Relaxed structures from a DFT study of these cases:
- a C vacancy with 3 N in place of 3 Si beside it near the interface of SiO2 on the polar faces of 4H-SiC
- a C vacancy near the interface of SiO2 on the polar faces of 4H-SiC

They can include metastable forms and reference structures, such as a clean host or a free molecule. Learned potentials proposed many of the starting structures, and made any amorphous part.

A periodic cell (C90H8N3O63Si117, charge +5), relaxed in HSE06:
281
Lattice="11.0972 0 0 -0.4268 11.089 0 -0.8096 0.6209 25.9901" pbc="T T T"
C 4.047 4.659 0.519
C 3.154 7.653 0.642
C 4.921 1.656 0.666
C 0.956 5.328 0.74
C 6.142 6.892 0.723
C 8.261 9.059 0.725
C 10.837 0.142 0.788
C 7.949 1.074 0.751
C 1.872 2.409 0.784
C 9.996 3.077 0.814
C 7.017 3.919 0.804
C 9.173 6.097 0.824
C 0.168 8.318 0.832
C 5.29 9.844 0.807
C 2.302 10.589 0.78
Si 3.616 2.925 1.226
Si 2.74 5.88 1.164
Si 5.72 5.16 1.292
Si 4.861 8.111 1.333
Si 1.882 8.847 1.344
Si 7.021 10.354 1.268
Si 1.443 0.689 1.385
Si 6.58 2.202 1.353
Si 0.589 3.607 1.388
Si 8.724 4.348 1.394
Si -0.239 6.612 1.445
Si 7.839 7.35 1.353
Si 9.966 9.53 1.383
Si 4.017 11.07 1.363
Si 9.621 1.391 1.505
C 2.74 5.873 3.147
C 3.605 2.927 3.182
C 5.715 5.143 3.217
C 4.863 8.1 3.242
C 7.018 10.34 3.212
C 1.452 0.697 3.287
C 6.578 2.179 3.262
C 0.604 3.636 3.289
C 8.722 4.388 3.285
C -0.235 6.597 3.315
C 7.861 7.348 3.257
C 1.888 8.834 3.255
C 9.984 9.552 3.286
C 4.016 11.063 3.266
C 9.586 1.414 3.358
Si 6.155 0.452 3.845
Si 3.166 1.21 3.839
Si 5.295 3.422 3.824
Si 2.325 4.158 3.804
Si 4.437 6.37 3.823
Si 1.483 7.099 3.847
Si 6.578 8.602 3.832
Si 0.193 1.923 3.921
Si 8.288 2.664 3.877
Si 10.43 4.87 3.893
Si 7.425 5.624 3.852
Si 9.568 7.831 3.885
Si 3.589 9.331 3.853
Si 0.602 10.055 3.878
Si 8.706 10.777 3.9
C 6.145 0.441 5.774
C 3.163 1.21 5.787
C 0.18 1.923 5.823
C 8.287 2.663 5.784
C 5.3 3.417 5.758
C 2.323 4.163 5.75
C 10.428 4.87 5.801
C 7.432 5.625 5.77
C 4.448 6.373 5.766
C 1.479 7.101 5.764
C 9.572 7.835 5.786
C 6.575 8.6 5.763
C 3.585 9.323 5.783
C 0.604 10.062 5.802
C 8.699 10.783 5.81
Si 6.581 2.17 6.304
Si 3.594 2.945 6.321
Si 4.005 11.041 6.327
Si 1.456 0.699 6.395
Si 9.555 1.421 6.383
Si 0.626 3.651 6.372
Si 8.711 4.389 6.375
Si 5.731 5.142 6.364
Si 2.75 5.882 6.373
Si -0.232 6.605 6.36
Si 7.856 7.359 6.353
Si 4.877 8.101 6.365
Si 1.881 8.821 6.38
Si 9.99 9.556 6.39
Si 6.993 10.307 6.397
C 6.565 2.146 8.248
C 7.853 7.369 8.249
C 1.456 0.711 8.342
C 9.539 1.423 8.283
C 3.61 2.952 8.342
C 0.65 3.646 8.297
C 8.711 4.369 8.289
C 5.739 5.131 8.294
C 2.75 5.874 8.294
C -0.23 6.599 8.256
C 4.874 8.112 8.313
C 1.882 8.82 8.296
C 9.988 9.565 8.296
C 6.977 10.329 8.358
C 3.972 11.042 8.364
Si 4.867 1.684 8.561
Si 10.034 3.127 8.849
Si 9.145 6.14 8.82
Si 7.841 0.976 8.949
Si 1.92 2.429 8.888
Si 6.984 3.841 8.868
Si 4.042 4.695 8.932
Si 1.042 5.379 8.895
Si 6.17 6.869 8.881
Si 3.168 7.599 8.905
Si 0.165 8.316 8.893
Si 8.277 9.078 8.899
Si 5.273 9.832 8.904
Si 2.249 10.525 8.937
Si 10.386 11.294 8.898
C 10.084 3.109 10.72
N 4.077 4.84 10.713
C 9.139 6.141 10.676
N 2.082 10.458 10.709
C 6.975 3.654 10.768
C 1.075 5.354 10.814
C 6.177 6.837 10.779
C 3.173 7.619 10.823
C 0.155 8.295 10.796
C 8.245 9.113 10.803
C -0.729 11.308 10.794
C 7.778 1.145 10.919
C 2.047 2.412 10.954
C 5.202 9.905 10.985
Si 8.729 4.364 11.088
Si 5.74 5.053 11.314
Si 1.417 0.548 11.38
Si 2.79 5.856 11.402
Si -0.277 6.568 11.397
Si 7.873 7.329 11.399
Si 1.849 8.82 11.383
Si 9.988 9.553 11.402
Si 9.581 1.48 11.494
N 6.848 2.24 11.486
Si 0.546 3.713 11.502
Si 4.869 7.969 11.517
Si 7.075 10.409 11.497
C 2.953 2.683 11.899
C 4.49 10.518 11.931
C 8.744 4.355 12.806
C 6.682 2.202 13.02
C 3.511 2.793 13.123
C 1.46 0.593 13.194
C 5.778 5.065 13.159
C 4.116 10.915 13.157
C 2.798 5.834 13.311
C -0.292 6.525 13.297
C 7.886 7.262 13.282
C 1.879 8.797 13.26
C 10.008 9.542 13.26
C 7.062 10.283 13.341
C 0.527 3.628 13.397
C 4.934 8.006 13.421
C 9.602 1.459 13.452
Si 5.367 3.379 13.704
Si 3.13 0.99 13.815
Si 7.613 5.429 13.768
Si 6.321 0.51 13.865
Si 8.379 2.903 13.862
Si 10.152 4.813 13.874
Si 4.561 6.235 13.917
Si 1.406 7.064 13.874
Si 9.583 7.804 13.859
Si 0.591 9.998 13.899
Si 0.251 1.858 14.003
Si 6.691 8.514 13.999
Si 8.771 10.776 13.967
Si 2.105 4.293 14.053
Si 3.53 9.029 14.069
C 8.656 4.407 15.134
O 5.354 3.47 15.328
H 1.321 7.131 15.325
O 6.063 0.672 15.425
O 3.067 0.869 15.421
O 4.843 6.041 15.501
O 9.554 7.937 15.471
O 0.676 10.203 15.513
O 0.621 1.686 15.588
O 1.937 4.481 15.635
O 7.026 8.573 15.599
O 3.316 8.888 15.649
O 8.766 10.513 15.57
Si 1.61 0.516 16.2
H 8.62 4.429 16.219
Si 8.53 9.007 16.164
Si 5.172 4.715 16.407
O 2.5 6.686 17.032
Si 6.263 0.794 17.074
Si 2.408 5.082 17.114
O 7.585 1.699 17.234
Si 3.08 8.193 17.162
O 3.857 4.404 17.267
O 6.306 5.004 17.488
O 6.019 10.382 17.645
O 4.963 1.545 17.677
O 8.849 8.966 17.7
O 4.547 8.17 17.774
O 1.354 11.466 17.777
O 10.084 1.507 17.962
O 2.032 9.03 18.034
O 1.526 4.563 18.334
Si 8.657 2.127 18.386
O 8.777 3.752 18.443
H -0.285 1.771 18.534
O 9.002 6.467 18.636
Si 5.626 9.08 18.562
Si 8.45 7.967 18.92
O 6.836 8.077 18.904
Si 1.504 10.276 18.944
Si 4.559 2.209 19.128
Si 5.913 4.989 19.13
O 2.987 2.572 19.236
O 5.443 3.491 19.443
Si 8.744 5.057 19.419
H 4.883 5.977 19.431
O 0.07 10.069 19.625
Si 1.9 3.677 19.673
O 8.108 1.485 19.765
O 4.979 9.592 19.92
O 7.245 5.232 19.995
O 0.519 2.964 20.145
O 2.569 10.568 20.125
O 4.97 1.127 20.223
O 9.087 8.56 20.251
O 9.804 4.83 20.6
Si 4.112 10.731 20.647
Si -0.998 9.693 20.804
O 2.437 4.629 20.876
O 9.217 10.97 21.248
Si 8.64 1.157 21.263
Si -0.517 3.577 21.277
O 9.535 2.441 21.702
O 1.057 6.685 21.761
O -0.206 9.028 22.043
O 7.338 0.932 22.206
Si 1.651 5.235 22.177
O 4.547 10.651 22.194
O 0.417 4.19 22.459
Si 0.209 7.645 22.753
Si 5.617 11.522 23.067
O 9.981 6.816 23.224
O 2.525 5.477 23.514
O 5.186 1.551 23.825
O 1.156 7.937 24.041
O 8.814 4.501 24.143
O 9.73 2.062 24.341
O 4.162 3.722 24.267
O 5.066 6.025 24.338
O 3.934 8.229 24.296
O 6.679 8.265 24.318
O 6.155 10.674 24.322
O 2.602 1.632 24.402
O 2.374 10.156 24.361
O 8.705 10.399 24.368
O -0.016 11.283 24.359
Si 9.586 5.912 24.492
Si 3.681 5.19 24.608
Si 4.074 2.219 24.752
Si 5.31 7.546 24.832
Si 2.434 8.598 24.766
Si 7.31 9.695 24.848
Si 1.484 11.36 24.914
Si 9.615 11.66 24.901
Si 8.773 3.154 25.066
O -0.108 5.683 25.326
O 7.42 2.178 25.372
O 8.566 6.81 25.39
H 0.978 3.037 25.679
H 6.234 4.527 25.699
H -0.664 8.891 25.726
H 4.449 10.475 25.703

A periodic cell (C90H8N3O63Si117, charge +4, net moment 1 μB), relaxed in HSE06:
281
Lattice="11.0972 0 0 -0.4268 11.089 0 -0.8096 0.6209 25.9901" pbc="T T T"
C 4.047 4.657 0.521
C 3.155 7.652 0.645
C 4.923 1.654 0.669
C 0.957 5.327 0.744
C 6.142 6.89 0.726
C 8.261 9.058 0.727
C 10.838 0.141 0.791
C 7.95 1.073 0.755
C 1.873 2.407 0.788
C 9.998 3.076 0.817
C 7.018 3.917 0.808
C 9.173 6.096 0.827
C 0.169 8.317 0.835
C 5.291 9.843 0.81
C 2.303 10.588 0.784
Si 3.617 2.922 1.233
Si 2.741 5.879 1.173
Si 5.721 5.158 1.3
Si 4.861 8.11 1.341
Si 7.022 10.353 1.277
Si 1.444 0.687 1.393
Si 6.582 2.2 1.361
Si 0.591 3.605 1.396
Si 8.726 4.347 1.4
Si 7.84 7.349 1.359
Si 1.883 8.846 1.353
Si 9.967 9.528 1.39
Si 4.018 11.069 1.371
Si 9.622 1.39 1.512
Si -0.238 6.61 1.452
C 3.607 2.925 3.185
C 5.715 5.142 3.22
C 2.742 5.872 3.15
C 4.864 8.1 3.245
C 7.019 10.339 3.215
C 1.454 0.696 3.29
C 6.58 2.178 3.265
C 0.606 3.635 3.292
C 8.723 4.386 3.288
C -0.233 6.596 3.317
C 7.862 7.347 3.259
C 1.89 8.833 3.259
C 9.985 9.55 3.288
C 4.018 11.062 3.269
C 9.588 1.413 3.361
Si 5.296 3.42 3.833
Si 2.327 4.156 3.814
Si 4.439 6.37 3.833
Si 6.579 8.601 3.842
Si 6.156 0.45 3.856
Si 3.168 1.208 3.851
Si 0.195 1.922 3.929
Si 8.289 2.662 3.885
Si 10.432 4.869 3.901
Si 7.426 5.623 3.859
Si 1.485 7.098 3.854
Si 9.569 7.83 3.892
Si 3.591 9.33 3.865
Si 0.603 10.054 3.887
Si 8.708 10.776 3.908
C 6.146 0.44 5.778
C 3.166 1.207 5.791
C 0.183 1.922 5.826
C 8.288 2.661 5.786
C 5.301 3.415 5.761
C 2.326 4.162 5.754
C 10.43 4.869 5.803
C 7.434 5.623 5.771
C 4.451 6.374 5.768
C 1.481 7.1 5.766
C 9.574 7.833 5.787
C 6.577 8.599 5.765
C 3.588 9.324 5.788
C 0.606 10.061 5.805
C 8.7 10.781 5.811
Si 6.581 2.167 6.317
Si 3.596 2.942 6.336
Si 1.459 0.698 6.406
Si 9.556 1.418 6.39
Si 0.628 3.65 6.381
Si 8.713 4.388 6.381
Si 5.732 5.141 6.371
Si 2.753 5.881 6.381
Si -0.229 6.604 6.367
Si 7.856 7.358 6.36
Si 4.88 8.103 6.385
Si 1.885 8.821 6.39
Si 9.991 9.556 6.398
Si 6.994 10.306 6.413
Si 4.009 11.041 6.35
C 7.855 7.367 8.249
C 1.458 0.711 8.344
C 9.541 1.422 8.284
C 6.565 2.144 8.252
C 3.612 2.95 8.345
C 0.653 3.644 8.299
C 8.713 4.368 8.289
C 5.74 5.128 8.29
C 2.752 5.875 8.294
C -0.227 6.598 8.256
C 4.879 8.116 8.318
C 1.885 8.82 8.298
C 9.99 9.563 8.297
C 6.978 10.327 8.353
C 3.976 11.042 8.362
Si 4.867 1.68 8.585
Si 9.147 6.139 8.824
Si 1.923 2.429 8.905
Si 10.036 3.125 8.853
Si 6.985 3.839 8.873
Si 4.045 4.695 8.937
Si 1.046 5.378 8.901
Si 6.17 6.867 8.889
Si 3.177 7.601 8.916
Si 0.169 8.316 8.899
Si 8.274 9.079 8.904
Si 2.255 10.526 8.944
Si 10.388 11.292 8.904
Si 7.842 0.969 8.956
Si 5.275 9.839 8.97
C 10.083 3.105 10.72
N 4.08 4.839 10.71
C 9.144 6.137 10.676
N 2.084 10.456 10.713
C 6.977 3.65 10.768
C 1.079 5.352 10.814
C 6.182 6.82 10.778
C 3.18 7.618 10.826
C 0.157 8.294 10.796
C 8.241 9.109 10.803
C -0.728 11.304 10.795
C 7.777 1.133 10.917
C 2.038 2.409 10.951
C 5.194 9.86 10.98
Si 8.729 4.361 11.088
Si 5.745 5.054 11.314
Si 1.419 0.55 11.387
Si 2.798 5.862 11.402
Si -0.273 6.567 11.399
Si 7.871 7.324 11.395
Si 1.856 8.814 11.39
Si 9.981 9.55 11.402
Si 9.573 1.472 11.492
N 6.842 2.236 11.476
Si 0.55 3.707 11.499
Si 4.897 8.008 11.507
Si 7.027 10.388 11.489
C 4.428 10.687 11.824
C 2.954 2.687 11.896
C 8.743 4.352 12.805
C 6.671 2.193 13.014
C 3.504 2.808 13.114
C 1.461 0.599 13.199
C 5.778 5.066 13.159
C 4.095 10.873 13.185
C 2.8 5.836 13.308
C -0.287 6.525 13.298
C 7.89 7.26 13.28
C 1.887 8.8 13.259
C 10.006 9.543 13.259
C 7.051 10.278 13.338
C 9.597 1.457 13.447
C 0.526 3.627 13.396
C 4.939 8.008 13.418
Si 5.365 3.377 13.695
Si 6.272 0.484 13.844
Si 3.152 0.977 13.81
Si 7.612 5.429 13.763
Si 8.368 2.895 13.852
Si 10.152 4.811 13.87
Si 4.563 6.251 13.908
Si 1.419 7.075 13.868
Si 9.586 7.803 13.853
Si 0.596 9.998 13.891
Si 0.248 1.854 13.997
Si 2.11 4.291 14.041
Si 6.683 8.514 13.989
Si 3.566 9.106 14.043
Si 8.757 10.774 13.956
C 8.653 4.402 15.127
O 5.348 3.466 15.324
H 1.324 7.132 15.319
O 6.063 0.677 15.417
O 3.055 0.892 15.426
O 4.84 6.04 15.497
O 9.557 7.937 15.468
O 0.676 10.205 15.51
O 0.601 1.686 15.589
O 1.947 4.477 15.629
O 7.026 8.568 15.595
O 3.322 8.896 15.633
O 8.761 10.514 15.563
Si 8.527 9.007 16.149
Si 1.604 0.522 16.187
H 8.616 4.425 16.212
Si 5.171 4.714 16.392
O 2.505 6.69 17.029
Si 6.256 0.796 17.054
Si 2.415 5.088 17.099
Si 3.083 8.204 17.125
O 7.573 1.706 17.238
O 3.863 4.409 17.27
O 6.308 4.999 17.478
O 6.018 10.388 17.641
O 4.957 1.542 17.673
O 8.847 8.966 17.69
O 4.542 8.175 17.768
O 1.342 11.471 17.771
O 10.071 1.494 17.964
O 2.036 9.032 18.017
O 1.531 4.571 18.324
Si 8.649 2.125 18.383
O 8.782 3.749 18.448
H -0.288 1.768 18.517
Si 5.623 9.083 18.548
O 9 6.467 18.635
Si 8.447 7.97 18.906
O 6.833 8.08 18.899
Si 1.506 10.276 18.923
Si 4.557 2.21 19.118
Si 5.909 4.988 19.113
O 2.985 2.575 19.236
O 5.442 3.492 19.438
Si 8.739 5.058 19.415
H 4.881 5.977 19.418
O 0.077 10.063 19.622
Si 1.901 3.686 19.661
O 8.103 1.488 19.767
O 4.986 9.598 19.914
O 7.238 5.232 19.987
O 0.517 2.976 20.136
O 2.571 10.569 20.11
O 4.966 1.134 20.222
O 9.086 8.562 20.241
O 9.793 4.834 20.604
Si 4.112 10.734 20.634
Si -0.996 9.691 20.793
O 2.436 4.633 20.872
O 9.219 10.969 21.242
Si 8.642 1.156 21.259
Si -0.519 3.58 21.27
O 9.54 2.438 21.699
O 1.057 6.685 21.763
O -0.212 9.024 22.04
O 7.341 0.931 22.206
Si 1.652 5.234 22.174
O 4.545 10.654 22.185
O 0.416 4.191 22.455
Si 0.207 7.645 22.753
Si 5.615 11.52 23.062
O 9.982 6.814 23.227
O 2.525 5.472 23.514
O 5.186 1.549 23.824
O 1.156 7.94 24.04
O 8.818 4.498 24.146
O 9.731 2.06 24.344
O 4.163 3.72 24.269
O 5.064 6.024 24.339
O 3.933 8.227 24.299
O 6.677 8.264 24.322
O 6.153 10.669 24.315
O 2.604 1.629 24.405
O 2.374 10.155 24.365
O 8.704 10.4 24.371
O -0.015 11.281 24.363
Si 9.588 5.911 24.497
Si 3.68 5.187 24.612
Si 4.076 2.217 24.757
Si 5.309 7.545 24.838
Si 2.433 8.597 24.772
Si 7.307 9.695 24.852
Si 1.485 11.359 24.921
Si 9.616 11.659 24.907
Si 8.776 3.153 25.071
O -0.105 5.686 25.328
O 7.422 2.177 25.374
O 8.565 6.806 25.392
H 0.979 3.035 25.683
H 6.236 4.524 25.702
H -0.662 8.89 25.73
H 4.451 10.474 25.706

A periodic cell (C90H8N3O63Si117, charge +6, net moment 1 μB), relaxed in HSE06:
281
Lattice="11.0972 0 0 -0.4268 11.089 0 -0.8096 0.6209 25.9901" pbc="T T T"
C 4.035 4.659 0.519
C 3.159 7.653 0.635
C 7.948 1.068 0.745
C 4.919 1.656 0.664
C 0.922 5.301 0.712
C 6.16 6.883 0.719
C 8.273 9.06 0.717
C 10.843 0.14 0.779
C 1.873 2.407 0.779
C 9.994 3.058 0.8
C 7.01 3.91 0.796
C 9.19 6.051 0.769
C 0.179 8.322 0.823
C 5.294 9.841 0.801
C 2.307 10.591 0.774
Si 3.616 2.921 1.233
Si 2.753 5.899 1.183
Si 5.719 5.157 1.3
Si 4.87 8.115 1.339
Si 7.02 10.355 1.272
Si 1.447 0.686 1.386
Si 6.575 2.192 1.357
Si 0.576 3.579 1.397
Si 8.721 4.31 1.393
Si 7.838 7.383 1.37
Si 1.897 8.86 1.351
Si 9.971 9.541 1.389
Si 4.02 11.071 1.365
Si 9.619 1.375 1.505
Si -0.217 6.657 1.476
C 2.735 5.874 3.144
C 3.606 2.927 3.181
C 5.715 5.141 3.215
C 4.867 8.098 3.239
C 7.021 10.338 3.209
C 1.455 0.698 3.283
C 6.58 2.177 3.26
C 0.603 3.637 3.282
C 8.723 4.386 3.273
C -0.238 6.6 3.312
C 7.87 7.345 3.253
C 1.892 8.836 3.253
C 9.988 9.553 3.283
C 4.019 11.062 3.263
C 9.588 1.412 3.353
Si 3.169 1.208 3.847
Si 5.296 3.419 3.831
Si 2.326 4.154 3.811
Si 4.44 6.37 3.831
Si 6.578 8.604 3.839
Si 6.156 0.451 3.852
Si 0.194 1.92 3.926
Si 8.288 2.659 3.881
Si 10.429 4.865 3.897
Si 7.425 5.62 3.856
Si 1.49 7.107 3.858
Si 9.568 7.842 3.899
Si 3.593 9.333 3.861
Si 0.606 10.059 3.886
Si 8.708 10.778 3.907
C 2.324 4.163 5.747
C 6.147 0.44 5.774
C 3.166 1.209 5.787
C 0.182 1.924 5.821
C 8.289 2.663 5.78
C 5.301 3.416 5.757
C 10.429 4.871 5.796
C 7.435 5.624 5.765
C 4.449 6.373 5.764
C 1.479 7.101 5.763
C 9.574 7.835 5.787
C 6.578 8.598 5.761
C 3.588 9.323 5.782
C 0.606 10.063 5.801
C 8.7 10.783 5.809
Si 6.582 2.169 6.312
Si 3.595 2.944 6.33
Si 4.007 11.041 6.338
Si 1.459 0.7 6.403
Si 9.557 1.421 6.388
Si 0.627 3.651 6.379
Si 8.712 4.389 6.38
Si 5.732 5.141 6.369
Si 2.751 5.88 6.379
Si -0.231 6.604 6.367
Si 7.857 7.358 6.36
Si 4.878 8.101 6.374
Si 1.883 8.823 6.388
Si 9.992 9.558 6.399
Si 6.995 10.307 6.405
C 6.567 2.146 8.248
C 7.854 7.368 8.249
C 1.457 0.712 8.34
C 9.541 1.423 8.282
C 3.611 2.952 8.34
C 0.652 3.645 8.296
C 8.713 4.369 8.286
C 5.74 5.131 8.291
C 2.751 5.874 8.292
C -0.228 6.599 8.255
C 4.876 8.112 8.313
C 1.883 8.82 8.295
C 9.99 9.565 8.296
C 6.979 10.328 8.357
C 3.974 11.043 8.363
Si 4.868 1.685 8.567
Si 9.146 6.139 8.825
Si 1.922 2.429 8.901
Si 10.035 3.128 8.853
Si 6.986 3.841 8.872
Si 4.044 4.696 8.935
Si 1.043 5.378 8.9
Si 6.171 6.868 8.886
Si 3.17 7.599 8.91
Si 0.167 8.316 8.898
Si 8.278 9.078 8.904
Si 5.274 9.832 8.916
Si 2.249 10.526 8.941
Si 10.388 11.294 8.902
Si 7.843 0.976 8.954
C 10.083 3.11 10.72
N 4.078 4.841 10.712
C 9.14 6.14 10.678
N 2.082 10.459 10.708
C 6.976 3.654 10.768
C 1.076 5.354 10.814
C 6.179 6.836 10.78
C 3.175 7.619 10.824
C 0.156 8.295 10.797
C 8.247 9.112 10.804
C -0.729 11.308 10.795
C 7.78 1.144 10.919
C 2.04 2.414 10.95
C 5.206 9.902 10.981
Si 8.729 4.364 11.093
Si 5.741 5.052 11.318
Si 1.418 0.551 11.381
Si 2.791 5.856 11.405
Si -0.276 6.567 11.401
Si 7.874 7.328 11.403
Si 1.851 8.821 11.385
Si 9.989 9.553 11.406
Si 9.581 1.481 11.497
N 6.848 2.239 11.484
Si 0.551 3.708 11.501
Si 4.871 7.969 11.52
Si 7.076 10.408 11.5
C 2.962 2.678 11.893
C 4.491 10.518 11.928
C 8.744 4.355 12.809
C 6.684 2.202 13.019
C 3.526 2.781 13.105
C 1.461 0.594 13.193
C 5.778 5.065 13.161
C 4.118 10.914 13.15
C 2.798 5.836 13.314
C -0.292 6.526 13.3
C 7.887 7.262 13.285
C 1.88 8.799 13.26
C 10.009 9.543 13.262
C 7.063 10.282 13.342
C 0.526 3.628 13.397
C 4.936 8.006 13.423
C 9.603 1.459 13.452
Si 5.369 3.378 13.705
Si 3.132 0.988 13.812
Si 7.613 5.43 13.773
Si 6.324 0.511 13.865
Si 8.38 2.902 13.865
Si 10.15 4.814 13.878
Si 4.562 6.235 13.922
Si 1.405 7.069 13.878
Si 9.583 7.805 13.863
Si 0.591 10 13.9
Si 0.252 1.858 14.005
Si 6.692 8.515 14.003
Si 8.772 10.777 13.969
Si 2.087 4.31 14.063
Si 3.53 9.026 14.072
C 8.656 4.406 15.137
O 5.349 3.467 15.327
H 1.324 7.136 15.329
O 6.059 0.671 15.424
O 3.071 0.872 15.417
O 4.84 6.038 15.505
O 9.555 7.94 15.474
O 0.679 10.207 15.514
O 0.624 1.69 15.588
O 1.918 4.492 15.644
O 7.027 8.577 15.602
O 8.767 10.516 15.57
O 3.313 8.886 15.65
Si 1.614 0.52 16.198
H 8.62 4.428 16.221
Si 8.531 9.011 16.166
Si 5.165 4.709 16.408
O 2.496 6.688 17.04
Si 6.258 0.799 17.073
Si 2.402 5.085 17.122
O 7.58 1.704 17.23
Si 3.077 8.195 17.164
O 3.848 4.398 17.265
O 6.299 4.994 17.49
O 4.961 1.556 17.675
O 8.85 8.973 17.703
O 6.01 10.389 17.651
O 4.544 8.172 17.776
O 1.356 11.473 17.775
O 10.076 1.498 17.956
O 2.028 9.034 18.034
O 1.524 4.566 18.346
Si 8.655 2.129 18.378
O 8.784 3.754 18.44
H -0.286 1.757 18.52
O 9 6.471 18.635
Si 5.623 9.082 18.562
Si 8.448 7.971 18.917
O 6.835 8.082 18.906
Si 1.502 10.283 18.937
Si 4.557 2.212 19.127
Si 5.908 4.991 19.131
O 2.982 2.564 19.244
Si 8.74 5.06 19.411
H 4.882 5.984 19.43
O 5.429 3.498 19.457
O 0.066 10.082 19.62
Si 1.899 3.672 19.676
O 8.104 1.494 19.762
O 4.976 9.587 19.926
O 7.243 5.23 19.994
O 2.564 10.571 20.124
O 4.974 1.125 20.218
O 0.517 2.964 20.158
O 9.087 8.563 20.253
O 9.797 4.837 20.6
Si 4.107 10.731 20.637
Si 10.094 9.705 20.791
O 2.435 4.619 20.888
Si 8.635 1.165 21.256
Si -0.527 3.582 21.273
O 9.212 10.977 21.25
O 9.525 2.45 21.709
O 1.064 6.691 21.756
O -0.208 9.043 22.038
O 7.336 0.935 22.21
Si 1.644 5.234 22.172
O 4.533 10.656 22.192
O 0.394 4.209 22.468
Si 0.217 7.662 22.731
Si 5.611 11.518 23.054
O 9.978 6.825 23.202
O 2.504 5.476 23.527
O 5.193 1.541 23.84
O 1.153 7.945 24.034
O 8.803 4.493 24.138
O 9.734 2.055 24.334
O 4.164 3.722 24.269
O 5.063 6.021 24.338
O 3.945 8.231 24.298
O 6.708 8.238 24.331
O 6.148 10.648 24.303
O 2.599 1.637 24.4
Si 9.581 5.894 24.43
O 2.387 10.159 24.361
O 8.71 10.391 24.366
O -0.01 11.272 24.355
Si 3.674 5.187 24.6
Si 4.075 2.217 24.747
Si 5.317 7.541 24.824
Si 2.439 8.6 24.752
Si 7.312 9.693 24.834
Si 1.49 11.361 24.906
Si 9.622 11.652 24.89
Si 8.767 3.132 25.055
O -0.137 5.77 25.334
O 7.416 2.165 25.366
O 8.597 6.803 25.403
H 0.98 3.032 25.673
H 6.225 4.515 25.69
H -0.652 8.89 25.718
H 4.454 10.474 25.697
